Q: What does MACE-MPA-0 (machine-learned potential) give for a neutral O vacancy (site 2 of 3) in CaAlB3O7 (space group Cmme) (48-atom cell, from the pure elements)?
A: The formation energy is 6.44 eV.